optB88-vdW run on Mg4CdZnSe6 (space group P2/m) finished: computed smallest direct gap = 0.888 eV
r²SCAN run on Cu2MnGeSe3Te (space group Cm) finished: largest spin moment on one atom = 4.402 μB